Simulation summary

FeO₂H (I2₁2₁2₁); r²SCAN+U; largest atom-resolved magnetic moment 3.63 Bohr magnetons; spontaneous magnetization 0.00 T; lowest energy among non-FM spin configurations, referenced to FM -319 meV per magnetic atom; vs expt.: FeO2H (goethite, Pnma): ordered moment 3.8 μB (for Fe); FeO2H (α, goethite, Pnma): saturation magnetisation 0.0025 T (298 K, approximate, weak ferromagnetism of antiferromagnet)
Mn₇TlO₁₂ (Im3̄); r2SCAN meta-GGA; largest atom-resolved magnetic moment 3.32 Bohr magnetons; spontaneous magnetization 1.50 T; Fermi-level spin polarization magnitude 100 %